First-principles data

With r²SCAN+U, we obtain for Ce2FeO5 (space group Pnma) a formation energy of -3.13 eV per atom.
Calculations on C14H14N2O5 (space group P-1) with r²SCAN+rVV10 yield an energy spacing of the two uppermost valence bands of 0.01 eV.
With r²SCAN+U, we obtain for NiTiO₃ (nickel titanium oxide) (space group No. 1) a formation energy of -2.46 eV per atom. As measured, NiTiO3 (R-3) has a formation enthalpy of -287.35 kcal/mol, or -2.4921 eV/atom (298 K).
With DFT (r2SCAN), we obtain for Y11Ni4In9 (space group Cmmm) a single-crystal elastic constant C44 of 39.3 GPa, a single-crystal elastic constant C55 of 49.7 GPa and a single-crystal elastic constant C66 of 38.3 GPa.
Calculations on CuFeRhO₄ (copper iron rhodium oxide) (space group No. 20) with hybrid DFT (HSE06) yield a max. abs. magnetic moment per Fe atom (within atomic spheres) of 4.03 μ_B, a max. abs. magnetic moment per Cu atom (within atomic spheres) of 0.73 μ_B and a max. abs. magnetic moment per O atom (within atomic spheres) of 0.15 μ_B.
Calculations on Nb₃SI₆Br (space group No. 156) with r²SCAN+rVV10 shifted to the HSE06 gap yield a calculated onset–gap separation (E_onset − E_gap) of 0.10 eV, a threshold energy for direct absorption of 10 per micrometer of 1.61 eV, a direct contribution to the absorption coefficient at 589 nm of 6.9 per μm and an ideal solar conversion efficiency of a 0.5 micron thick PV cell without phonon-assisted absorption of 30.9 %.
With r²SCAN+U, we obtain for InV2O6 (space group C2) an indium electric field gradient (Vzz) of 2.87 ×10²¹ V/m², a η of the EFG at In of 0.77, a magnitude of the In quadrupole coupling constant of 53.6 MHz and a max. NQR freq. (In) of 8.49 MHz.
Calculations on HgInGaSe4 (space group I-4) with r²SCAN+rVV10 yield an effective mass of electrons in the (001) plane of 0.12 m0 and a conduction-band effective mass along c of 0.16 m0.